Computed values

Compound & Space group & Case & Functional & Remark & Result \\
\hline
Si$_4$C & I4$_1$/amd & Ge$_\text{Si}$ (next to 2 C), site fraction 1/40 & MACE-MPA-0 (machine-learned potential) & doubtful: it relaxed to a cell whose proportions differ from the given one's by over 8% & substitution energy 0.36 eV \\
Y$_3$NiIn$_5$ & P31m & V$_\text{In}^{×}$ (12-fold site), supercell size: 27 atoms, reference: pure elements & PBEsol & - & defect formation energy 1.92 eV \\
Sc$_3$Pt$_2$Au & P4/mmm & - & PBEsol & - & density of states within about 0.4 eV of the Fermi level 0.666 states/eV per atom \\
Sr$_4$Sn$_2$Bi$_5$ & P$\bar{1}$ & V$_\text{Sn}^{×}$, 33-atom supercell & LDA & - & density of states within about 0.4 eV of the Fermi level 0.484 states/eV per atom \\
stannite Cu2HgSnSe4 & I-42m & Pd substituting for Cu, 1 in 8 & PBEsol & - & computed gap between filled and empty levels 0.000 eV \\
ZrSc$_2$Pt$_3$Zn$_3$ & Amm2 & - & r2SCAN+D3(BJ)-ATM & - & density of states within about 0.4 eV of the Fermi level 0.657 states/eV per atom; energy of mixing from ScPtZn and ZrPtZn in the P-62m structure 4.523 meV/atom \\
Hf$_2$Ti$_4$In$_3$ & C2/m & In$_\text{Ti}^{×}$ (next to 2 Hf, 4 In and 6 Ti), supercell size: 27 atoms, reference: pure elements & PBEsol & - & defect formation energy -0.17 eV \\
Hf2NiSi2 & P4/mbm & (100) surface, 9.2 Å film & HISS & - & work function 3.58 eV \\